Simulation summary

When unstrained TiO2 (anatase, I41/amd) is measured, the smallest direct gap is 3.5 eV. anatase titanium(IV) oxide (I4_1/amd, no. 141) (-0.8% (100) biaxial strain) was studied in GFN1-xTB (tight binding), where its computed minimum direct band gap equals 1.728 eV.
wurtzite Si0.5Ge0.5 (+2.4% (11-20) biaxial strain) was studied in PBEsol, where its strain-induced change in total energy equals 14.09 meV atom⁻¹ and its mean biaxial stress (tension positive) equals 4.259 GPa.
As measured, Ni2Ge (P63/mmc) has a = 3.95, c = 5.04 Å (NiAs type). dinickel germanide (Ni2Ge) (P6_3/mmc, no. 194) was studied in PBE, where its calculated density equals 8.799 g/cm^3, its mean distance to the closest neighbouring atom equals 2.401 Å, its a equals 4.030 Å, its unit cell dimension c equals 5.100 Å and its d_avg (Ni site to first-shell neighbours) equals 2.597 Å.
Ta4CN3 (P-3m1, no. 164) was studied in MACE-MPA-0 (machine-learned potential), where its G_Hill equals 99.27 GPa, its polycrystalline Young's modulus (Hill) equals 271.5 GPa, its elastic stiffness c11 equals 448.4 GPa, its elastic stiffness c12 equals 264.7 GPa, its elastic stiffness c13 equals 288.5 GPa and its elastic stiffness c33 equals 508.2 GPa.
Within PBEsol, ordered AlP0.375As0.625 (R3m, no. 160) (-1% (0001) biaxial strain) is found to have an a of 3.921 Å, a unit cell dimension c of 78.05 Å, a calculated density of 3.276 g/cm^3, a mean distance to the closest neighbouring atom of 2.400 Å, a d_min(As–first shell) of 2.425 Å and a longest As–neighbour distance in the first coordination sphere of 2.456 Å.
Ti3Fe5 (Im-3m, no. 229) was studied in PBE, where its net magnetic moment μ equals 0.53 Bohr magnetons per atom.
ordered Hf0.25Zr0.5Ti0.25O2 (Cmm2, no. 35) (+2.4% biaxial strain in (001), no Poisson relaxation) was studied in PBE, where its mean distance to the closest neighbouring atom equals 2.042 Å, its d_min(Hf–first shell) equals 2.099 Å and its longest Hf–neighbour distance in the first coordination sphere equals 2.149 Å.
CdMnO2 (R-3m) was studied in PBE (remark: not the ground state), where its mean atomic volume equals 12.4 Å³ per atom.
Within PBEsol, SnC (P63mc) (+3% biaxial strain in the (0001) plane, other dimensions held) is found to have an average electron effective mass of 0.06 mₑ.
Within PBEsol, Ca2HfRuO6 (C2/m) is found to have a net magnetic moment μ of 0.20 Bohr magnetons per atom.
Within PBEsol, CoPt (P6_3/mmc, no. 194) (remark: without LO-TO splitting) is found to have a highest Γ-point phonon frequency of 254 cm⁻¹.
RuCoSi4 (R-3m) was studied in PBEsol, where its E_form equals -0.45 eV atom⁻¹.